{"formula": "orthorhombic Au₅Ag₆Zn", "sg": "Immm", "case": "(001) surface, 6.0 Å thick layer", "xc": "PBEsol", "remark": "doubtful", "density of states within about 0.2 eV of the Fermi energy [states/eV per atom]": 0.327}
{"formula": "trigonal LiTl₂GaF₆", "sg": "P3̄m1", "xc": "HSEsol", "remark": "doubtful", "hole effective mass (harmonic mean over directions) [m_0]": 1.734}
{"formula": "monoclinic Mn₂SnS₆", "sg": "C2/m", "case": "2D sheet, 1 layer thick", "xc": "HSE06", "highest spin moment of any atom [μB]": 3.451}
{"formula": "triclinic Ag₅Al₂", "sg": "P1̄", "case": "In at the Al position (InAl), sublattice concentration 1/8", "xc": "WC", "density of states within about 0.4 eV of the Fermi energy [states/eV per atom]": 0.276}